Computed values

| Compound | Symmetry | Case | Functional | Remark | Surface energy [J/m2] |
|---|---|---|---|---|---|
| MoMg3N3(001) surface | Cmcm | 6.7 Å film | DFT-HSE06 | doubtful: it includes the strain energy of another functional's geometry | 0.94 |
| AlAu2Ca(11-20) surface | R-3m | 6.7 Å film | DFT-r2SCAN | - | 0.95 |
| Zn2CaSi2(100) surface | I4/mmm | 6.3 Å film | DFT-r2SCAN | - | 0.99 |
| potassium nitrite (KNO2) | P21/c | (010) surface, 4.8 Å film | DFT-HSE06 | - | 0.19 |
| SrPtTeO6 | P312 | (11-20) surface, 10.5 Å film | DFT-r2SCAN | - | 1.58 |
| ZnPd5(10-10) surface | P-62m | 12.3 Å film | DFT-r2SCAN | - | 1.79 |
| LaY4 | R-3m | (0001) surface, 14.4 Å film | r²SCAN+SOC | doubtful: it includes the strain energy of another functional's geometry | 0.98 |
| Al2EuGe2(11-20) surface | P-3m1 | 6.3 Å film | DFT-HSE06 | doubtful: it includes the strain energy of another functional's geometry | 0.91 |
| Ag2LaSi2(100) surface | I4/mmm | 8.5 Å film | HSEsol | doubtful: it includes the strain energy of another functional's geometry | 1.52 |
| InZn2Sc3(110) surface | P4/mmm | 11.7 Å film | DFT-PBEsol | - | 1.36 |
| RhWNb6(100) surface | I4/mmm | 6.8 Å film | HSE12 | doubtful: it includes the strain energy of another functional's geometry | 2.76 |
| Zr3Pt2PdZn3 | P-62m | (10-10) surface, 18.6 Å film | MACE-MPA-0 (machine-learned potential) | - | 1.78 |
| Ti8AlSb2 | C2/m | (001) surface, 12.7 Å film | DFT-r2SCAN | doubtful: it includes the strain energy of another functional's geometry | 1.42 |
| CuHfGe2(100) surface | P4/nmm | 3.8 Å film | DFT-PBEsol | - | 1.56 |
| VCoNi2Si5 | Imm2 | (010) surface, 7.6 Å film | DFT (LDA) | doubtful: it includes the strain energy of another functional's geometry | 2.00 |
| NiPd3Fe4(010) surface | C2/m | 6.8 Å film | r²SCAN+rVV10 | doubtful: it includes the strain energy of another functional's geometry | 2.36 |
| Al2GaAs3(110) surface | Cmc21 | 12.0 Å film | DFT-HSE06 | - | 0.66 |
| CrMgRbF6(11-20) surface | P312 | 5.2 Å film | PBEsol+U | doubtful: it includes the strain energy of another functional's geometry | 0.75 |
| AuRhFe2(100) surface | I4/mmm | 3.8 Å film | MS-B86bl | doubtful: it includes the strain energy of another functional's geometry | 1.96 |
| CoGa3 | P42/mnm | (100) surface, 6.2 Å film | MS2 | doubtful: it includes the strain energy of another functional's geometry | 1.84 |
| SrSbAsO6 | P312 | (11-20) surface, 5.1 Å film | DFT-HSE06 | - | 0.83 |
| Y2ScAg | P4/mmm | (110) surface, 9.9 Å film | SevenNet-0 (machine-learned potential) | - | 0.69 |
| ZrCr2S4(001) surface | C2/m | 5.4 Å film | DFT-PBEsol | - | 0.37 |
| RhRb2F6(11-20) surface | P-3m1 | 11.8 Å film | DFT-PBEsol | - | 0.29 |